DFT results

## Sn2GeSiO8 (P2/m)
DFT-PBE results
mean distance from Ge to its 6 nearest neighbours: 1.934 Å
mean distance from Sn to its 6 nearest neighbours: 2.064 Å